According to B3LYP, AgAlTe2 in I-42d has an electronic permittivity of 7.01, a lowest optical vibration at Γ of 36 cm⁻¹ and a highest vibration at Γ, with the longitudinal shift of 319 cm⁻¹. According to Boltzmann equation in r2SCAN, tetragonal Zr3GeO8 in I-42m, tetragonal has a share of the lattice thermal conductivity that is tunnelling between modes at 300 K by the Boltzmann equation in r2SCAN of 11.00 %, a ratio of the best direction's lattice thermal conductivity to the worst's at 300 K by the Boltzmann equation in r2SCAN of 1.27, a lattice thermal conductivity in its worst direction at 300 K by the Boltzmann equation in r2SCAN of 3.82 W/(m K), a mean width of the phonons, as a share of their frequency, at 300 K by the Boltzmann equation in r2SCAN of 2.32 % and a mean lattice thermal conductivity in r2SCAN at 300 K of 4.52 W/(m K). Measurements on RuSr2O4 (I4/mmm) find a density of 5.911 g/cm³ (K2NiF4 type). According to r2SCAN meta-GGA, layered perovskite RuSr2O4 has a density of 5.88 g/cm³, an energy above competing phases of -10 meV/atom, a cohesive energy of 5.38 eV/atom and a states at Fermi level of 0.23 per eV per atom. According to PBEsol, with HSE06's band energies, AgAl3Sb2Te2 in P-4m2 has an acoustic phonons' share of the holes' resistance, to the nearest 5% of 5 %, a momentum relaxation time of holes of 99 fs, a hole mobility along c, where the crystal is tetragonal, trigonal or hexagonal of 260 cm²/(V s), a hole mobility from full matrix elements, along the best axis of 410 cm²/(V s), a size of the Seebeck coefficient with 10¹⁸ holes per cm³, by that model of 340 μV/K and a holes' density-of-states mass on HSE06's bands of 0.37 mₑ.